Computed values

According to PBEsol, FeB (space group Pnma, orthorhombic) has an elastic shear modulus of 145 GPa and a Young's modulus of 378 GPa. As measured, it has a Young's modulus of 588.4 GPa (orthorhombic).